Simulation summary

- first transition state in the aqueous cleavage of the Nb-N bond of NbO(OH)2-NHNbO(OH)2 (a cluster model of the oxidised surface of a nitride of Nb) by F⁻, 3 further explicit waters, etchant at 1 mol/L, a path on which the metal first binds the new group; at this point: Nb-F forms: ωB97M-V/SMD//B3LYP-D4 Nb–N(leaving group) Wiberg bond index 0.47, net atomic charge of the niobium centre from intrinsic atomic orbitals 1.82 e, q_IAO(leaving N) -0.97 e, Wiberg bond index of the forming Nb–F bond 0.05